* YAu4Sb in F-43m: DFT-r2SCAN DOS at E_F with SOC 0.18 per eV per atom
* Rb4AgU3S8 in R-3m: r2SCAN+rVV10 DOS at E_F with SOC 0.27 per eV per atom
* YRh6Sb4 in P-6m2: DFT-r2SCAN DOS at E_F with SOC 0.50 per eV per atom
* Pa2F9 in I-43m: DFT-r2SCAN DOS at E_F with SOC 0.77 per eV per atom
* TaMo6 in C2/m: DFT-r2SCAN DOS at E_F with SOC 0.47 per eV per atom
* TlCrGeTe3 in P21/m: r2SCAN+rVV10 DOS at E_F with SOC 0.10 per eV per atom
* Tl5Te3 in I4/mcm: r2SCAN+rVV10 DOS at E_F with SOC 0.34 per eV per atom
* Ca2NbPt3Si4 in P-4m2: DFT-r2SCAN DOS at E_F with SOC 0.39 per eV per atom, cohesive energy with SOC 5.34 eV per atom